Calculated properties

compound & symmetry & system & method & result \\
\hline
Cs$_2$Ni$_3$Se$_4$ & Ibam, no. 72 & - & DFT (r2SCAN) & modulus of elasticity in shear 18 GPa; elastic modulus 45 GPa \\
IrAg$_{53}$Au$_6$Zn$_{20}$ & R3m, no. 160 & - & DFT (r2SCAN) & V/N 16.5 Å³ per atom \\
Cs$_2$CdSiO$_4$ & I-4, no. 82 & - & hybrid DFT (HSE06) & calculated band gap 4.56 eV \\
Sc$_3$Mn$_4$Fe$_{14}$In$_4$Sn$_{14}$ & Cmmm, no. 65 & (001)-oriented surface, slab: large & DFT (r2SCAN) & ΔE_F* (r2SCAN) -0.80 eV \\
Ni$_{10}$Ir$_5$OsTe$_{32}$ & C2/m, no. 12 & (001)-oriented surface & the study of adsorption in HSE06+D4 (starting from r²SCAN's structures) & HSE06+D4 adsorption energy of hydrogen -0.45 eV; HSE06+D4 adsorption energy of sulfur 0.18 eV; HSE06+D4 adsorption energy difference (H minus S) -0.63 eV \\
TcGe$_2$ & I4/mmm, no. 139 & - & DFT (r2SCAN) & V/N 14.7 Å³ per atom \\
NiAs-type IrSn & P6$_3$/mmc, no. 194 & (10-10)-oriented surface & DFT (r2SCAN) & γ$_{surf}$ 1.32 J/m2 \\
Ta$_{11}$Pd$_{20}$Hg$_8$ & Cm, no. 8 & - & r²SCAN+rVV10 & V/N 17.3 Å³ per atom \\
WIrSi & Pnma, no. 62 & H at an interstitial site ($\mathrm{H_{i}}$) & DFT (r2SCAN) & single-atom hydrogen binding energy in the host -0.83 eV; partial atomic volume of a single added H atom 1.7 Å³; difference in total cell magnetic moment (with minus without one interstitial H atom) 1.46 μ_B \\
Cu6AuGa3Al4O14 & R3 & - & DFT (r2SCAN) & density ρ 6.34 g cm⁻³; decomposition energy ΔE$_d$ (compound minus competing phases) 30 meV atom⁻¹; cohesive energy 5.12 eV per atom \\
Pb$_3$Se$_2$S & Pnma, no. 62 & - & r²SCAN+rVV10 & calculated min. direct gap 0.57 eV \\
LiCuGa2O4 & Pc & (10-1) surface & DFT (r2SCAN) & γ$_{surf}$ 1.16 J/m2 \\
Ge3MoTe3O2F16 & C2 & - & r²SCAN+rVV10 & density ρ 4.57 g cm⁻³; cohesive energy 4.09 eV per atom \\
MgVOsIr & Pmma & (001) surface & DFT (r2SCAN) & γ$_{surf}$ 1.76 J/m2 \\
K$_2$Zn$_3$Bi$_3$ & P6$_3$/mcm, no. 193 & - & r²SCAN+rVV10 & magnetic moment 0.05 μB/atom \\
VSb$_2$I$_2$ & R-3m, no. 166 & - & r²SCAN+rVV10 & ΔH$_f$ -0.48 eV per atom \\